aqueous reaction CH3C(O)OOH + H16OSi10 (SMILES O[SiH]1[SiH]2[SiH2][SiH]3[SiH2][SiH]([SiH2]2)[SiH2][SiH]1[SiH2]3) → CH3COOH + H16O2Si10 (SMILES O[Si]1(O)[SiH]2[SiH2][SiH]3[SiH2][SiH]([SiH2]2)[SiH2][SiH]1[SiH2]3), undissociated molecules at 1 mol/L in pure water, no explicit solvent by PBE0-D3(BJ)/SMD//B3LYP-D4 (remark: checked against only a few measurements) → reaction Gibbs energy ΔrG at 25 °C -425.9 kJ/mol
the aqueous reaction HCl + Ga(OH)2(NHGa(OH)2(H2O))(H2O) → Ga(OH)2(NH2)(H2O) + GaCl(OH)2(H2O), undissociated molecules at 1 mol/L in pure water, no explicit solvent by PBE0-D3(BJ)/SMD//B3LYP-D4 (remark: checked against only a few measurements) → reaction Gibbs energy ΔrG at 25 °C -74.9 kJ/mol
H2O2 + Ge(OH)4 → H2O + Ge(OH)3(OOH) (in water), undissociated molecules at 1 mol/L in pure water, no explicit solvent by PBE0-D3(BJ)/SMD//B3LYP-D4 (remark: checked against only a few measurements) → reaction Gibbs energy ΔrG at 25 °C 22.2 kJ/mol
H2O2 + SiH(SiH3)3 → SiH(OOH)(SiH3)2 + SiH4 (in water), undissociated molecules at 1 mol/L in pure water, no explicit solvent by ωB97M-V/C-PCM//B3LYP-D4 (remark: checked against only a few measurements) → reaction Gibbs energy ΔrG at 25 °C -50.5 kJ/mol
the aqueous reaction SiF(GeH3)3 + H2O2 → SiF(GeH3)2(OGeH3) + H2O, undissociated molecules at 1 mol/L in pure water, no explicit solvent by ωB97M-V/SMD//B3LYP-D4 (remark: checked against only a few measurements) → reaction Gibbs energy ΔrG at 25 °C -448.8 kJ/mol, electronic energy change of the reaction -463.4 kJ/mol
SiHF(SiH3)2 + H2O → SiHF(OH)(SiH3) + SiH4 (in water), undissociated molecules at 1 mol/L in pure water, no explicit solvent by LC-ωPBE-D3(BJ)/SMD//B3LYP-D4 (remark: checked against only a few measurements) → reaction Gibbs energy ΔrG at 25 °C -98.5 kJ/mol
aqueous reaction H2O + Si(OH)3(C(SiH3)3) → Si(OH)4 + SiH3(CH(SiH3)2), undissociated molecules at 1 mol/L in pure water, no explicit solvent by LC-ωPBE-D3(BJ)/SMD//B3LYP-D4 (remark: checked against only a few measurements) → reaction Gibbs energy ΔrG at 25 °C -76.3 kJ/mol
reaction of Sn(OH)3(OSi(OH)3) with H2O2 in water to yield Sn(OH)3(OOH) and Si(OH)4, undissociated molecules at 1 mol/L in pure water, no explicit solvent by ωB97M-V/SMD//B3LYP-D4 (remark: checked against only a few measurements) → reaction Gibbs energy ΔrG at 25 °C 14.5 kJ/mol, electronic energy change of the reaction 28.6 kJ/mol
Si(OH)3(NHBH2) + H2O → BH2(NH2) + Si(OH)4 (in water), undissociated molecules at 1 mol/L in pure water, no explicit solvent by ωB97M-V/C-PCM//B3LYP-D4 (remark: checked against only a few measurements) → reaction Gibbs energy ΔrG at 25 °C -61.4 kJ/mol
H2O + S(GeH3)(GeH2OH) → GeH2(OH)2 + SH(GeH3) (in water), undissociated molecules at 1 mol/L in pure water, no explicit solvent by r2SCAN-D4/SMD//B3LYP-D4 (remark: checked against only a few measurements) → reaction Gibbs energy ΔrG at 25 °C 8.8 kJ/mol
the aqueous reaction H3PO4 + Si(OH)3(OSiF(OH)2) → SiF(OH)2(OP(O)(OH)2) + Si(OH)4, undissociated molecules at 1 mol/L in pure water, no explicit solvent by ωB97M-V/SMD//B3LYP-D4 (remark: checked against only a few measurements) → reaction Gibbs energy ΔrG at 25 °C 15.3 kJ/mol, electronic energy change of the reaction 14.6 kJ/mol
the aqueous reaction HCl + Si(NH2)(NHSiH3)3 → NH3 + SiCl(NHSiH3)3, undissociated molecules at 1 mol/L in pure water, no explicit solvent by LC-ωPBE-D3(BJ)/SMD//B3LYP-D4 (remark: checked against only a few measurements) → reaction Gibbs energy ΔrG at 25 °C -48.0 kJ/mol
H3PO4 + Ti(OH)3(NH2) reaction leading to NH3 + Ti(OH)3(OP(O)(OH)2) in an aqueous medium, undissociated molecules at 1 mol/L in pure water, no explicit solvent by LC-ωPBE-D3(BJ)/SMD//B3LYP-D4 (remark: checked against only a few measurements) → reaction Gibbs energy ΔrG at 25 °C -23.8 kJ/mol
aqueous reaction H3PO4 + [Si(OH)3(OAl(OH)3)]⁻ → Si(OH)3(OP(O)(OH)2) + [Al(OH)4]⁻, undissociated molecules at 1 mol/L in pure water, no explicit solvent by ωB97M-V/C-PCM//B3LYP-D4 (remark: checked against only a few measurements) → reaction Gibbs energy ΔrG at 25 °C 37.2 kJ/mol
NH3 + SiH(SiH3)3 → SiH(NH2)(SiH3)2 + SiH4 (in water), undissociated molecules at 1 mol/L in pure water, no explicit solvent by DLPNO-CCSD(T)/CBS//B3LYP-D4 plus ωB97M-V/SMD solvation (remark: checked against only a few measurements) → reaction Gibbs energy ΔrG at 25 °C -18.1 kJ/mol
H2O + Si(OH)3(SiH3) → Si(OH)4 + SiH4 (in water), undissociated molecules at 1 mol/L in pure water, no explicit solvent by LC-ωPBE-D3(BJ)/SMD//B3LYP-D4 (remark: checked against only a few measurements) → reaction Gibbs energy ΔrG at 25 °C -115.9 kJ/mol